{"formula": "amorphous InGaZnO4 (cooled at 3 K/ps)", "case": "Ga atom (bonded to 4 O; 3.71 Å from the defect) at an O vacancy holding one H (charge -1; as H on metal; the missing O was bonded to 2 In and 1 Zn; nearest metals In at 1.8 Å, In at 1.8 Å, Zn at 2.0 Å, Ga at 3.0 Å and Ga at 3.4 Å)", "xc": "r²SCAN", "remark": "such values missed their lab check; a learned potential made the glass; metals trap two of the electrons, and in HSE06 such forms are almost never as stable as charge +1", "quadrupole interaction constant C_Q of the ⁷¹Ga nucleus [MHz]": 16.6, "η (EFG)": 0.85}